YSc2InGa2N6 (space group Cm) was studied in r2SCAN (remark: doubtful: the cell and its end members may not have kept one structure), where its Sc3InGa2N6–Y3InGa2N6 mixing energy (Cm endmembers as reference) equals 28.17 meV/atom.